Calculated properties

SevenNet-l3i5 (machine-learned potential) gives La₂NBi in P4/nmm a formation energy per atom of -1.29 eV/atom.